DFT results

CoZnO2 (Cm) by PBEsol => formation energy -1.05 eV per atom
V2H (C222), (100) biaxial strain, ε = -2.4% by LAK => density of states within about 0.2 eV of the Fermi level 0.594 states/eV per atom, mean Fermi velocity 3.443 10⁵ m/s
ScP2S4I (P4/mmm) by PET-MAD-S 1.6 (machine-learned potential) => lowest optical phonon at the zone centre (negative if imaginary) -168.9 cm⁻¹
CuAsF4 (Cmmm) by CHGNet 0.3.0 (machine-learned potential) => volume 14.0 Å³ per atom
FeMn3Zn4 (P4/mmm), (001) biaxial strain, ε = +1% by PBEsol => lattice constant a 5.333 Å, lattice constant c 3.546 Å, density 7.939 g/cm³, mean distance to the nearest neighbour 2.584 Å, shortest distance from Mn to its first shell of neighbours 2.588 Å, longest distance from Mn to its first shell of neighbours 2.666 Å
ScNi2 (Fd-3m) by SevenNet-l3i5 (machine-learned potential) => lowest optical phonon at the zone centre (negative if imaginary) 114.3 cm⁻¹
AlBP2 (P3m1), (0001) biaxial strain, ε = +2% by PBEsol => hole mass (harmonic mean over directions) 0.426 m_e, energy relative to the unstrained cell 8.814 meV/atom, mean in-plane stress, positive in tension 4.368 GPa
InBPAs (P3m1) by PBE (remark: doubtful) => lattice constant c 25.27 Å
PdAu (Imm2) by SCAN (remark: doubtful: the average over energy may be far from the value at the Fermi level itself, and can even change the other way) => density of states within about 0.4 eV of the Fermi level 0.698 states/eV per atom
Hg2SeTe (R-3m) by PBE => formation energy -0.06 eV per atom
Cd2ZnTe3 (I-4m2) by r2SCAN => theoretical band gap 1.26 eV
Au3Cd2 (P-3m1) by PBE => density of states within about 0.2 eV of the Fermi level 0.310 states/eV per atom
HfMoN2 (P-6m2) by rSCAN => density of states within about 0.2 eV of the Fermi level 0.572 states/eV per atom, mean Fermi velocity 2.921 10⁵ m/s
ZrSnS2Se2 (C2), uniaxially strained by +3% along [010] by GW (G₀W₀@PBE) => theoretical smallest direct gap 2.117 eV
β-GaS by GW (G₀W₀@PBE) => theoretical band gap 2.33 eV [experiment: band gap = 2.5 eV]
Ca3In (Fm-3m) by PET-OMat-S (machine-learned potential) (remark: without LO-TO splitting) => highest zone-center phonon frequency 178 cm⁻¹